First-principles data

Q: What does LDA+SOC give for tetragonal LaPt2Ge2 (P4/nmm, #129)?
A: The N(E) within ~0.2 eV of E_F is 0.557 states/eV per atom.

Q: What does r²SCAN give for monoclinic Ag3Cl5 (C2/m, #12) (+1% axial strain in the [010] direction)?
A: The N(E) within ~0.2 eV of E_F is 0.299 states/eV per atom, the strain energy E_s is 0.039 meV/atom and the σ (uniaxial, tension positive) is 0.256 GPa.

Task: estimate the AM05 result for cubic Mg2Sc6O (Fm-3m, #225) ((001) plane strained biaxially by -3.6%).
Answer: N(E) within ~0.2 eV of E_F 1.186 states/eV per atom

Q: What does GGA-PBEsol give for MgLa2CoAu (P4/mmm)?
A: The N(E) within ~0.2 eV of E_F is 0.618 states/eV per atom.

Task: estimate the r²SCAN result for tetragonal MgLa2CoC (P4/mmm, #123) (pressurized to 2 GPa).
Answer: N(E) within ~0.2 eV of E_F 0.669 states/eV per atom

Task: estimate the GGA-PBEsol result for monoclinic Ti2V2Si2C (Cm, #8) (pressurized to 3 GPa).
Answer: N(E) within ~0.2 eV of E_F 0.656 states/eV per atom

Q: What does r²SCAN give for Sr4Se3 (R-3m)?
A: The N(E) within ~0.2 eV of E_F is 0.195 states/eV per atom, the VRH shear modulus G is 19.08 GPa, the Young's modulus E in the Hill approximation is 48.15 GPa, the elastic stiffness c11 is 61.48 GPa, the elastic stiffness c12 is 20.08 GPa and the elastic stiffness c13 is 19.00 GPa.

Task: estimate the PBEsol+SOC result for rhombohedral ErTlS2 (R-3m, #166).
Answer: N(E) within ~0.2 eV of E_F 1.297 states/eV per atom, maximum local spin moment 2.559 μ_B and magnitude of the largest atomic orbital magnetic moment 3.900 μ_B

Q: What does vdW-DF3-opt2 give for trigonal TiMoTaC3 (P3m1, #156) (pressurized to 12 GPa)?
A: The N(E) within ~0.2 eV of E_F is 0.380 states/eV per atom.

Task: estimate the DFT-LDA result for In3GaSb4 (P4/mmm) (remark: doubtful).
Answer: N(E) within ~0.2 eV of E_F 0.621 states/eV per atom

Task: estimate the PBEsol+SOC result for hexagonal Y3NiIn5 (P-62m, #189).
Answer: N(E) within ~0.2 eV of E_F 0.358 states/eV per atom

Task: estimate the PBEsol+D3(BJ) result for orthorhombic Cu2SnGeO6 (Pmm2, #25).
Answer: N(E) within ~0.2 eV of E_F 0.470 states/eV per atom

Q: What does r2SCAN+SOC give for tetragonal CoPt2Cu (P4/mmm, #123)?
A: The N(E) within ~0.2 eV of E_F is 0.681 states/eV per atom, the maximum local spin moment is 2.176 μ_B and the magnitude of the largest atomic orbital magnetic moment is 0.078 μ_B.

Q: What does HSE give for tetragonal SmRhP (I41md, #109) (in the unit cell of LaRhP)?
A: The N(E) within ~0.2 eV of E_F is 0.518 states/eV per atom, the spin polarisation near the Fermi level is 22.13 % and the maximum local spin moment is 5.213 μ_B.

Q: What does v2-sregTM give for tetragonal HfPt8 (I4/mmm, #139)?
A: The N(E) within ~0.2 eV of E_F is 0.915 states/eV per atom.

Q: What does mBEEF give for cubic Zn2Pd6B (Fm-3m, #225)?
A: The N(E) within ~0.2 eV of E_F is 0.454 states/eV per atom.